First-principles data

Task: estimate the r²SCAN result for HfCuGeSi in P4/nmm.
Answer: electronic density of states near the Fermi level (within about 0.2 eV) 0.371 states/eV per atom

Q: What does SCAN give for Ba2ZrFeO6 in Fm-3m?
A: The electronic density of states near the Fermi level (within about 0.2 eV) is 0.425 states/eV per atom, the near-E$_F$ spin polarization is -100 % and the largest atomic spin magnetic moment is 1.620 μB.

Q: What does LDA (VWN) give for EuCa3Zn2 in P4mm?
A: The electronic density of states near the Fermi level (within about 0.2 eV) is 1.049 states/eV per atom, the near-E$_F$ spin polarization is 29.97 % and the largest atomic spin magnetic moment is 6.794 μB.

Q: What does GGA-PBEsol give for AlInGa₂N₂As₂ in Pm?
A: The electronic density of states near the Fermi level (within about 0.2 eV) is 0.027 states/eV per atom.

Task: estimate the r²SCAN result for Nb$_4$C$_2$SiSn in P$\bar{6}$m2 (constrained to the Hf$_4$C$_2$SiSn lattice).
Answer: electronic density of states near the Fermi level (within about 0.2 eV) 0.518 states/eV per atom

Task: estimate the DFT-LDA result for Ni$_5$Al$_4$Si in P4/mmm.
Answer: electronic density of states near the Fermi level (within about 0.2 eV) 0.376 states/eV per atom

Q: What does vdW-DF3-opt2 give for Ru$_2$NiAl$_3$ in P$\bar{3}$m1 (biaxial ε$_∥$ = +1.5%, (0001) plane)?
A: The electronic density of states near the Fermi level (within about 0.2 eV) is 0.243 states/eV per atom, the total energy per atom referenced to zero strain is 7.115 meV per atom and the mean in-plane normal stress in the tension-positive convention is 5.782 GPa.

Task: estimate the HSE result for ZrTa3Al2C2 in P3m1.
Answer: electronic density of states near the Fermi level (within about 0.2 eV) 0.282 states/eV per atom

Q: What does r²SCAN+rVV10 give for CoNi$_5$ in P4/mmm (uniaxial [110] strain of +1.6%)?
A: The electronic density of states near the Fermi level (within about 0.2 eV) is 1.071 states/eV per atom, the near-E$_F$ spin polarization is -75.39 % and the largest atomic spin magnetic moment is 1.988 μB.

Task: estimate the DFT-LDA result for diamond-cubic Ge in Fd-3m.
Answer: electronic density of states near the Fermi level (within about 0.2 eV) 0.017 states/eV per atom

Q: What does BLYP give for ReFeB$_2$ in Amm2?
A: The electronic density of states near the Fermi level (within about 0.2 eV) is 0.611 states/eV per atom, the mean carrier speed at the Fermi energy is 3.304 10⁵ m/s, the near-E$_F$ spin polarization is -40.01 % and the largest atomic spin magnetic moment is 1.554 μB.

Task: estimate the DFT-LDA result for ordered AlSb$_{0.5}$As$_{0.5}$ in P4/mmm (uniaxial [110] strain of -1.2%).
Answer: electronic density of states near the Fermi level (within about 0.2 eV) 0.526 states/eV per atom

Q: What does r²SCAN give for CuAg in Pmmn?
A: The electronic density of states near the Fermi level (within about 0.2 eV) is 0.302 states/eV per atom, the mean carrier speed at the Fermi energy is 10.85 10⁵ m/s, the polycrystalline shear modulus in the Voigt-Reuss-Hill approximation is 29.21 GPa, the Hill-averaged Young's modulus is 81.30 GPa, the Hill-averaged Poisson ratio is 0.392 and the longitudinal wave speed c$_L$ in a polycrystal is 4.095 km/s.

Q: What does GGA-PBEsol give for Pd$_2$AuSn$_2$ in P$\bar{3}$m1?
A: The electronic density of states near the Fermi level (within about 0.2 eV) is 0.291 states/eV per atom.

Task: estimate the r²SCAN result for HfCoZn in Cmcm (uniaxial [100] strain of +0.75%).
Answer: electronic density of states near the Fermi level (within about 0.2 eV) 0.490 states/eV per atom, total energy per atom referenced to zero strain 0.376 meV per atom and σ$_{uniaxial}$ (tensile > 0) 1.171 GPa

Task: estimate the HSE result for La$_2$Rh$_2$Ag in P2/m (biaxial ε$_∥$ = -1.2%, (001) plane).
Answer: electronic density of states near the Fermi level (within about 0.2 eV) 0.448 states/eV per atom